Simulation summary

Task: estimate the PET-MAD-S 1.6 (machine-learned potential) result for CuRhHf₄ (space group Cmmm).
Answer: Hill-averaged shear modulus GH 55.66 GPa, aggregate Young's modulus Y (VRH) 145.4 GPa, Poisson's ratio (Hill) 0.306, polycrystalline longitudinal sound velocity 3.890 km s⁻¹, S-wave velocity of the polycrystalline material 2.057 km s⁻¹ and elastic-constant Debye temperature TD 258.7 K

Task: estimate the EAM (force field) result for Cu₃PdMg₂ (space group R-3m).
Answer: Hill-averaged shear modulus GH 35.81 GPa, aggregate Young's modulus Y (VRH) 96.51 GPa, elastic stiffness constant C11 150.2 GPa, elastic stiffness constant C12 79.22 GPa, elastic stiffness constant C13 81.29 GPa and elastic stiffness constant C33 167.8 GPa

Task: estimate the WC result for NaCl-type NaH.
Answer: Hill-averaged shear modulus GH 20.56 GPa, aggregate Young's modulus Y (VRH) 47.96 GPa, elastic stiffness constant C11 46.75 GPa, elastic stiffness constant C12 12.55 GPa and elastic stiffness constant C44 23.26 GPa

Task: estimate the EAM (force field) result for Fe4Pt3Ni (space group Pmmm).
Answer: Hill-averaged shear modulus GH 46.86 GPa, aggregate Young's modulus Y (VRH) 129.6 GPa, Poisson's ratio (Hill) 0.383, polycrystalline longitudinal sound velocity 4.104 km s⁻¹, S-wave velocity of the polycrystalline material 1.788 km s⁻¹ and elastic-constant Debye temperature TD 260.6 K

Q: What does MACE-MPA-0 (machine-learned potential) give for Co₄Pt₃Fe₄Mn (space group Pmmm)?
A: The Hill-averaged shear modulus GH is 81.72 GPa, the aggregate Young's modulus Y (VRH) is 212.5 GPa, the Poisson's ratio (Hill) is 0.300, the polycrystalline longitudinal sound velocity is 4.923 km s⁻¹, the S-wave velocity of the polycrystalline material is 2.631 km s⁻¹ and the elastic-constant Debye temperature TD is 373.2 K.

Q: What does MACE-MPA-0 (machine-learned potential) give for Ti4RuZn (space group P4/mmm)?
A: The Hill-averaged shear modulus GH is 62.97 GPa, the aggregate Young's modulus Y (VRH) is 164.1 GPa, the elastic stiffness constant C11 is 240.1 GPa, the elastic stiffness constant C12 is 73.64 GPa, the elastic stiffness constant C13 is 108.4 GPa and the elastic stiffness constant C33 is 190.0 GPa.

Task: estimate the SevenNet-l3i5 (machine-learned potential) result for Ni2RhAl5 (space group P2).
Answer: Hill-averaged shear modulus GH 44.26 GPa, aggregate Young's modulus Y (VRH) 120.7 GPa, Poisson's ratio (Hill) 0.363, polycrystalline longitudinal sound velocity 6.159 km s⁻¹, S-wave velocity of the polycrystalline material 2.857 km s⁻¹ and elastic-constant Debye temperature TD 401.4 K

Q: What does PET-MAD-S 1.6 (machine-learned potential) give for Au₂VNb₂ (space group I4/mmm)?
A: The Hill-averaged shear modulus GH is 42.32 GPa, the aggregate Young's modulus Y (VRH) is 116.4 GPa, the elastic stiffness constant C11 is 200.4 GPa, the elastic stiffness constant C12 is 136.5 GPa, the elastic stiffness constant C13 is 132.1 GPa and the elastic stiffness constant C33 is 202.2 GPa.

Task: estimate the MACE-MPA-0 (machine-learned potential) result for FeMoV₂ (space group Fm-3m).
Answer: Hill-averaged shear modulus GH 89.40 GPa, aggregate Young's modulus Y (VRH) 241.8 GPa, elastic stiffness constant C11 426.4 GPa, elastic stiffness constant C12 196.8 GPa, elastic stiffness constant C44 75.58 GPa and Poisson's ratio (Hill) 0.352

Q: What does PET-MAD-S 1.6 (machine-learned potential) give for Al₇Au₂Y₃ (space group R-3m)?
A: The Hill-averaged shear modulus GH is 49.43 GPa, the aggregate Young's modulus Y (VRH) is 124.4 GPa, the elastic stiffness constant C11 is 142.9 GPa, the elastic stiffness constant C12 is 41.05 GPa, the elastic stiffness constant C13 is 62.75 GPa and the elastic stiffness constant C33 is 156.9 GPa.

Q: What does PET-OMat-S (machine-learned potential) give for Cu₂Ge₂SSe₃ (space group Cmmm)?
A: The Hill-averaged shear modulus GH is 33.79 GPa, the aggregate Young's modulus Y (VRH) is 87.99 GPa, the Poisson's ratio (Hill) is 0.302, the polycrystalline longitudinal sound velocity is 4.461 km s⁻¹, the S-wave velocity of the polycrystalline material is 2.376 km s⁻¹ and the elastic-constant Debye temperature TD is 297.4 K.

Q: What does MEAM (force field) give for MnFe3 (space group P2/m)?
A: The Hill-averaged shear modulus GH is 80.10 GPa, the aggregate Young's modulus Y (VRH) is 205.9 GPa, the Poisson's ratio (Hill) is 0.285, the polycrystalline longitudinal sound velocity is 5.853 km s⁻¹, the S-wave velocity of the polycrystalline material is 3.207 km s⁻¹ and the elastic-constant Debye temperature TD is 466.8 K.

Task: estimate the PET-OMat-S (machine-learned potential) result for CuZrMg (space group P4/nmm).
Answer: Hill-averaged shear modulus GH 38.17 GPa, aggregate Young's modulus Y (VRH) 95.94 GPa, elastic stiffness constant C11 116.3 GPa, elastic stiffness constant C12 38.96 GPa, elastic stiffness constant C13 46.46 GPa and elastic stiffness constant C33 95.94 GPa

Task: estimate the SevenNet-l3i5 (machine-learned potential) result for Cr₂MoVC₂ (space group Pm).
Answer: Hill-averaged shear modulus GH 70.23 GPa, aggregate Young's modulus Y (VRH) 192.4 GPa, Poisson's ratio (Hill) 0.370, polycrystalline longitudinal sound velocity 6.996 km s⁻¹, S-wave velocity of the polycrystalline material 3.178 km s⁻¹ and elastic-constant Debye temperature TD 480.5 K

Q: What does SevenNet-0 (machine-learned potential) give for LaPtAl2 (space group Cmcm)?
A: The Hill-averaged shear modulus GH is 13.79 GPa, the aggregate Young's modulus Y (VRH) is 38.77 GPa, the Poisson's ratio (Hill) is 0.406, the polycrystalline longitudinal sound velocity is 3.425 km s⁻¹, the S-wave velocity of the polycrystalline material is 1.364 km s⁻¹ and the elastic-constant Debye temperature TD is 164.9 K.

Q: What does PET-OMat-S (machine-learned potential) give for Pt₁₂Mo (space group Im-3)?
A: The Hill-averaged shear modulus GH is 50.62 GPa, the aggregate Young's modulus Y (VRH) is 141.2 GPa, the elastic stiffness constant C11 is 289.8 GPa, the elastic stiffness constant C12 is 190.1 GPa, the elastic stiffness constant C44 is 51.15 GPa and the Poisson's ratio (Hill) is 0.395.

Task: estimate the DFT-PBEsol result for Na₂KP (space group Pmmn).
Answer: Hill-averaged shear modulus GH 10.71 GPa, aggregate Young's modulus Y (VRH) 26.69 GPa, Poisson's ratio (Hill) 0.246, polycrystalline longitudinal sound velocity 4.257 km s⁻¹ and S-wave velocity of the polycrystalline material 2.471 km s⁻¹

Q: What does rev-vdW-DF2 give for Cl (space group P2₁/c)?
A: The Hill-averaged shear modulus GH is 5.28 GPa, the aggregate Young's modulus Y (VRH) is 13.52 GPa and the Poisson's ratio (Hill) is 0.280.

Q: What does DFT (r2SCAN) give for SnHgAg₂STe₃ (space group Cc)?
A: The Hill-averaged shear modulus GH is 12.90 GPa, the aggregate Young's modulus Y (VRH) is 35.17 GPa, the Poisson's ratio (Hill) is 0.363, the polycrystalline longitudinal sound velocity is 3.092 km s⁻¹, the S-wave velocity of the polycrystalline material is 1.435 km s⁻¹ and the elastic-constant Debye temperature TD is 152.4 K.

Q: What does Stillinger-Weber (force field) give for Cd₂Hg₂S₂TeSe (space group P1)?
A: The Hill-averaged shear modulus GH is 24.42 GPa, the aggregate Young's modulus Y (VRH) is 63.78 GPa, the largest normal-mode wavenumber at the simulation cell's Brillouin-zone center is 354.2 cm⁻¹, the energy per atom referenced to the R3m atomic arrangement is -11.00 meV atom⁻¹, the Poisson's ratio (Hill) is 0.306 and the polycrystalline longitudinal sound velocity is 3.608 km s⁻¹.

Task: estimate the PET-OMAD-S (machine-learned potential) result for Bi₂TaHf₃As₂ (space group P3m1).
Answer: Hill-averaged shear modulus GH 50.78 GPa, aggregate Young's modulus Y (VRH) 132.6 GPa, elastic stiffness constant C11 149.9 GPa, elastic stiffness constant C12 85.66 GPa, elastic stiffness constant C13 97.60 GPa and elastic stiffness constant C33 165.9 GPa

Task: estimate the PET-OMat-S (machine-learned potential) result for Co₃Rh (space group Imm2).
Answer: Hill-averaged shear modulus GH 91.61 GPa, aggregate Young's modulus Y (VRH) 225.1 GPa, Poisson's ratio (Hill) 0.229, polycrystalline longitudinal sound velocity 5.149 km s⁻¹, S-wave velocity of the polycrystalline material 3.054 km s⁻¹ and elastic-constant Debye temperature TD 442.0 K

Q: What does MACE-MPA-0 (machine-learned potential) give for Au5PbGe (space group P4/mmm)?
A: The Hill-averaged shear modulus GH is 4.06 GPa, the aggregate Young's modulus Y (VRH) is 11.98 GPa, the elastic stiffness constant C11 is 91.66 GPa, the elastic stiffness constant C12 is 74.25 GPa, the elastic stiffness constant C13 is 79.82 GPa and the elastic stiffness constant C33 is 107.9 GPa.

Q: What does EAM (force field) give for TaNiCu2 (space group Pmmn)?
A: The Hill-averaged shear modulus GH is 60.40 GPa, the aggregate Young's modulus Y (VRH) is 160.5 GPa, the Poisson's ratio (Hill) is 0.328, the polycrystalline longitudinal sound velocity is 4.404 km s⁻¹, the S-wave velocity of the polycrystalline material is 2.226 km s⁻¹ and the elastic-constant Debye temperature TD is 320.2 K.

Q: What does SevenNet-l3i5 (machine-learned potential) give for Pd₉MoTa₂ (space group P4/mmm)?
A: The Hill-averaged shear modulus GH is 53.11 GPa, the aggregate Young's modulus Y (VRH) is 145.5 GPa, the elastic stiffness constant C11 is 255.3 GPa, the elastic stiffness constant C12 is 162.1 GPa, the elastic stiffness constant C13 is 154.2 GPa and the elastic stiffness constant C33 is 233.1 GPa.

Q: What does DFT-PBEsol give for GeSiO₄ (space group Cmmm) (keeping the SnSiO₄ lattice)?
A: The Hill-averaged shear modulus GH is 106.2 GPa, the aggregate Young's modulus Y (VRH) is 243.4 GPa, the Poisson's ratio (Hill) is 0.146, the polycrystalline longitudinal sound velocity is 7.467 km s⁻¹ and the S-wave velocity of the polycrystalline material is 4.809 km s⁻¹.

Task: estimate the DFT-PBEsol result for BiIn₂CuSe₂ (space group I-4m2).
Answer: Hill-averaged shear modulus GH 14.72 GPa, aggregate Young's modulus Y (VRH) 40.22 GPa, elastic stiffness constant C11 77.62 GPa, elastic stiffness constant C12 33.85 GPa, elastic stiffness constant C13 43.05 GPa and elastic stiffness constant C33 58.13 GPa

Q: What does PET-OMAD-S (machine-learned potential) give for CuLi₃Ir₈Ge₄ (space group I4/mmm)?
A: The Hill-averaged shear modulus GH is 86.09 GPa, the aggregate Young's modulus Y (VRH) is 225.5 GPa, the elastic stiffness constant C11 is 321.3 GPa, the elastic stiffness constant C12 is 157.2 GPa, the elastic stiffness constant C13 is 131.2 GPa and the elastic stiffness constant C33 is 298.2 GPa.

Task: estimate the DFT-PBEsol result for ZnCa₂O₃ (space group P-3m1).
Answer: Hill-averaged shear modulus GH 47.77 GPa, aggregate Young's modulus Y (VRH) 128.0 GPa, elastic stiffness constant C11 208.7 GPa, elastic stiffness constant C12 114.9 GPa and elastic stiffness constant C13 80.61 GPa

Q: What does SevenNet-l3i5 (machine-learned potential) give for tetragonal CuSrO₂?
A: The Hill-averaged shear modulus GH is 60.91 GPa, the aggregate Young's modulus Y (VRH) is 154.3 GPa, the elastic stiffness constant C11 is 233.2 GPa, the elastic stiffness constant C12 is 122.2 GPa, the elastic stiffness constant C13 is 40.59 GPa and the elastic stiffness constant C33 is 162.8 GPa.

Q: What does DFT (r2SCAN) give for FeZr₂N (space group P6₃/mmc) (remark: doubtful)?
A: The Hill-averaged shear modulus GH is 78.65 GPa, the aggregate Young's modulus Y (VRH) is 198.1 GPa, the elastic stiffness constant C11 is 256.6 GPa, the elastic stiffness constant C12 is 96.03 GPa, the elastic stiffness constant C13 is 76.94 GPa and the elastic stiffness constant C33 is 227.1 GPa.

Q: What does SevenNet-0 (machine-learned potential) give for ZrBa₂S₂Te₂ (space group I4/mmm)?
A: The Hill-averaged shear modulus GH is 13.07 GPa, the aggregate Young's modulus Y (VRH) is 35.23 GPa, the elastic stiffness constant C11 is 84.94 GPa, the elastic stiffness constant C12 is 35.90 GPa, the elastic stiffness constant C13 is 19.42 GPa and the elastic stiffness constant C33 is 47.80 GPa.